Compound & Symmetry & Theory & Volume per atom [Å^3/atom] \\
\hline
ZnTlGaO4 & R3m & PW91 & 13 \\
YScAl2N4 & P2/m & DFT (PBEsol) & 11 \\
Ba2BiNbO6 & I4/m & r2SCAN meta-GGA & 16 \\
Zn$_{5}$CdOTe$_{5}$ & P3m1 & DFT (PBEsol) & 26 \\